DFT results

r2SCAN predicts that P replacing O (site 5 of 6) in K$_2$Cu$_3$Se$_4$O$_{12}$ in P$\bar{1}$ (1-in-24 replacement) has a net spin magnetisation per cell of 7 μB and a maximum spin magnetic moment on a single atom of 0.721 μB.